Task: estimate the DFT-PBEsol result for Au3 In2 (No. 12).
Answer: heat of formation -0.1 eV atom⁻¹

Q: What does DFT-r2SCAN give for Co2 Fe2 Pd1 (No. 160) (remark: doubtful: two programs disagree under PBEsol)?
A: The heat of formation is 0.0 eV atom⁻¹.

Q: What does DFT (LDA) give for Nb1 O6 Pb1 Sr2 (No. 123)?
A: The heat of formation is -2.6 eV atom⁻¹.

Q: What does DFT-PBE give for HfZr2TiO8 (I-4)?
A: The heat of formation is -3.4 eV atom⁻¹.